DFT results

With ωB97X-D3(BJ), we obtain for gaseous Cu(NH2)⁺ (doublet, cation of: amidocopper) a zero-point energy correction of 0.640 eV. Calculations on gaseous CoH2⁻ (triplet, anion of: cobalt dihydride) with ωB97X-D3(BJ) yield a zero-point energy correction of 0.249 eV. With ωB97X-D3(BJ), we obtain for gaseous BaO⁻ (doublet, anion of: barium monoxide) a zero-point energy correction of 0.040 eV and a harmonic vibrational frequency of 642 cm^-1. With ωB97X-D3(BJ), we obtain for gaseous NiCl2(NHMe2)⁻ (doublet, anion of: dichloro(dimethylamine)nickel) a zero-point energy correction of 2.637 eV. With ωB97X-D3(BJ), we obtain for gaseous Sn(OMe)3⁻ (singlet, anion of: trimethoxotin) a zero-point energy correction of 3.349 eV. With ωB97X-D3(BJ), we obtain for gaseous Ru(allyl)(cod)⁻ (singlet, anion of: (allyl)(1,5-cyclooctadiene)ruthenium) a zero-point energy correction of 6.837 eV. With ωB97X-D3(BJ), we obtain for gaseous MoMe (name: methylmolybdenum) a zero-point energy correction of 0.925 eV, a lowest harmonic vibrational frequency of 514 cm^-1 and a highest vibrational frequency in the harmonic approximation of 3090 cm^-1. With ωB97X-D3(BJ), we obtain for gaseous InH2(OH2) (name: aquadihydridoindium) a zero-point energy correction of 0.942 eV, a lowest harmonic vibrational frequency of 152 cm^-1 and a highest vibrational frequency in the harmonic approximation of 3924 cm^-1. With ωB97X-D3(BJ), we obtain for gaseous Sb(OEt)⁻ (doublet, anion of: ethoxoantimony) a zero-point energy correction of 1.884 eV. Calculations on gaseous GaH3(NMe3)⁺ (doublet, cation of: trihydrido(trimethylamine)gallium) with ωB97X-D3(BJ) yield a zero-point energy correction of 3.872 eV. Calculations on gaseous SnHMe⁺ (doublet, rearranged, cation of: hydrido(methyl)tin) with ωB97X-D3(BJ) yield a zero-point energy correction of 1.239 eV, a lowest harmonic vibrational frequency of 137 cm^-1 and a highest vibrational frequency in the harmonic approximation of 3190 cm^-1. Calculations on gaseous ZrCl2Br⁺ (singlet, cation of: bromodichlorozirconium) with ωB97X-D3(BJ) yield a zero-point energy correction of 0.099 eV. Calculations on gaseous InHCl2⁺ (doublet, cation of: dichlorohydridoindium) with ωB97X-D3(BJ) yield a zero-point energy correction of 0.227 eV. With ωB97X-D3(BJ), we obtain for gaseous AsI3⁺ (doublet, cation of: arsenic triiodide) a zero-point energy correction of 0.067 eV. With ωB97X-D3(BJ), we obtain for gaseous Ta(NtBu)(NEt2)2 (name: (tert-butylimido)bis(diethylamido)tantalum) a zero-point energy correction of 11.060 eV. With ωB97X-D3(BJ), we obtain for gaseous RuCp(SiH3)(CO)⁺ (doublet, cation of: carbonyl(cyclopentadienyl)(silyl)ruthenium) a zero-point energy correction of 3.267 eV.